Simulation summary

Calculations on La2 Sn1 Zn5 (Cmcm) with r2SCAN+rVV10 yield a bulk modulus of 74 GPa. With DFT (r2SCAN), we obtain for Cu1 La2 Pt3 Si4 (P-4m2) a bulk modulus of 144 GPa. Calculations on Sb(BF4)F4 (P21/c) with r2SCAN+rVV10 yield a bulk modulus of 14 GPa. With DFT (r2SCAN), we obtain for Ge3 Pd1 Sr2 (Fmmm) a bulk modulus of 60 GPa. With r2SCAN+rVV10, we obtain for ordered AlSb0.75As0.25 (I-42m) a bulk modulus of 62 GPa. Calculations on Nd4 Pb1 Te3 (Cmmm) with DFT (r2SCAN) yield a bulk modulus of 58 GPa. Calculations on Ni2Cu (I4/mmm) with DFT (r2SCAN) yield a bulk modulus of 198 GPa. Calculations on B2 O6 Sr1 Zr1 (R-3) with r2SCAN+rVV10 yield a bulk modulus of 114 GPa. With DFT (r2SCAN), we obtain for Ti2WO6 (P-31m) a bulk modulus of 257 GPa. With r2SCAN+rVV10, we obtain for As1 Nb3 Te3 (P6_3/m) a bulk modulus of 76 GPa. Calculations on La2MgO4 (Cmce) with DFT (r2SCAN) yield a bulk modulus of 129 GPa. Calculations on Ir2OsTe8 (P-1) with r2SCAN+rVV10 yield a bulk modulus of 88 GPa.